SrCu2P4 (I4/mmm) by HSEsol => V/N 18 Å³ per atom
SrZr2N2I4 (P21/m) by r2SCAN+rVV10 => V/N 31 Å³ per atom